Computed values

| Compound | Symmetry | Method | Result |
|---|---|---|---|
| Cs12As4Se11 | P1 | HSE06+D3 | calculated minimum direct energy gap 1.69 eV; calculated E_gap with SO coupling 1.64 eV; ρ 4.34 g/cm3; energy relative to competing phases 42 meV atom⁻¹ |
| Cs3GeTe3 | C2/c | r2SCAN+rVV10 | bulk modulus B_0 13 GPa |